crystal  symmetry  system  functional  remark  result  expt.
rock-salt TiC  -  oxygen dissolved at low concentration  r²SCAN  -  solution energy of O on the C site -5.59 eV; solution energy of O on the C site at saturation -0.30 eV; O_C defect relaxation volume ΔV_rel -0.8 Å^3  -
MgB2C2  #58  -  r²SCAN  -  formation enthalpy -0.2 eV per atom  -
TaHfN3  #62  point defect Sc_{Hf}  the study of a defect (r2SCAN, against HSE06's band edges)  -  mid-gap defect formation energy in the most favourable chemical-potential limit 1.77 eV; formation energy of the defect on its preferred site (Fermi level at midgap, most favourable chemical potentials) 1.77 eV  -
TcHg4Cu8Si3Te8Se8  #5  -  r2SCAN+rVV10  -  maximum local moment m_max 0.63 Bohr magnetons; volume magnetization μ_0M 0.00 T; energetic preference for ferromagnetism over the lowest-lying alternative ordering -4 meV per magnetic atom  -
Rh7Cr3  #12  -  r²SCAN  -  formation enthalpy -0.1 eV per atom  -
β-Ga2O3  -  point defect Ti_{Ga}  the study of a defect in HSE06 (with r2SCAN's lattice and size correction)  -  donor level below the CBM (HSE06) 0.75 eV; HSE06 trap depth of the deepest defect level, relative to the nearest band edge 0.75 eV  -
(10-12)-oriented Laves phase Ni3Ti2Si surface  -  slab: large  r²SCAN  -  E_ad of O using r²SCAN -1.757 eV  -
CaCu6O8  Fm-3m  neutral O vacancy, O-rich  r²SCAN  -  energy of formation 2.1 eV  -
Al3Pd4Mn  #166  -  r²SCAN  -  formation enthalpy -0.8 eV per atom  -
Zr35Ti36NbAl36  R-3m  -  r²SCAN  -  crystal density 4.98 g/cm³; ΔE vs. competing phases 37 meV/atom; cohesive energy (E_coh) 5.02 eV per atom; density of states at the Fermi level 0.90 per eV per atom  -
Ru2ZrMgH6  #225  -  r²SCAN  -  formation enthalpy -0.2 eV per atom  -
(121)-oriented Ni4Nb surface  #87  -  r²SCAN  on (121), O next to Nb, H to Nb and Ni  dissociation barrier of adsorbed H2O (r2SCAN) 0.48 eV; r2SCAN saddle-point energy for H2O dissociation -0.485 eV; H2O dissociated-state energy with the fragments next to each other (r2SCAN meta-GGA) -1.92 eV  -
CuRbO  #139  -  HSE  -  calculated minimum direct energy gap 2.75 eV  -
Ni2Ba2Si  #166  -  r²SCAN  -  crystal density 5.12 g/cm³; ΔE vs. competing phases 33 meV/atom; cohesive energy (E_coh) 3.94 eV per atom; density of states at the Fermi level 0.93 per eV per atom  -
Hf2BN  Cmcm  -  GGA-PBEsol  -  formation enthalpy -1.3 eV per atom  -
CaTaPd6  P4/mmm  (001) surface  RPBE  -  E_ads(H) from RPBE -0.37 eV  -
Co5Ni  P-62m  -  r²SCAN  -  shear modulus G 88 GPa; elastic modulus (E) 235 GPa  -
(20-1)-oriented Ba(BrO3)2·H2O surface  #15  -  r2SCAN+rVV10  about 0.3 eV less on a face of like energy  χ (semilocal DFT) 2.71 eV; ionisation energy I at the semilocal level 7.46 eV  -
B2 FeTi  -  -  r²SCAN  -  crystal density 6.79 g/cm³; cohesive energy (E_coh) 4.90 eV per atom; density of states at the Fermi level 0.187 per eV per atom  density = 6.5 g/cm³ (298 K, as-cast)
(001)-oriented Ni3Ge4 surface  #12  nonmagnetic calculation  r²SCAN  -  surface energy σ 1.3 J/m^2  -
V3TiC2As2  #156  -  GGA-PBEsol  -  magnetic moment per atom 0.0 Bohr magnetons per atom  -
GaBi3O6  #36  -  r2SCAN+rVV10  -  formation enthalpy -1.5 eV per atom  -
(11-22)-oriented MgRbCl3 surface  #194  -  r2SCAN+rVV10  -  surface energy σ 0.4 J/m^2  -
AlYbO3 perovskite  -  -  r²SCAN  -  shear modulus G 126 GPa; elastic modulus (E) 316 GPa  -
InNb5C2  #71  -  r²SCAN  -  volume 15 Å^3/atom  -
SnAlTi6  #187  -  the RPA on formation and cohesion (on r2SCAN's orbitals)  -  E_coh (RPA) 4.57 eV per atom  -
Rb2PrCl5  Pnma  -  r2SCAN+rVV10  -  bulk modulus K 22 GPa  -
SnKO2  #2  -  r²SCAN  -  crystal density 4.49 g/cm³; ΔE vs. competing phases 26 meV/atom; cohesive energy (E_coh) 4.16 eV per atom  -
ZrLa2Se5  #62  -  r²SCAN  -  volume 25 Å^3/atom  -
In3Cd2Ac3  #63  -  r²SCAN  -  average formation energy E_f for a vacancy set 1.28 eV  -
YZn2  Fd-3m  -  r²SCAN  -  volume 19 Å^3/atom  -
Ti4C3Bi  P63/mmc  -  r²SCAN  -  formation enthalpy -0.8 eV per atom  -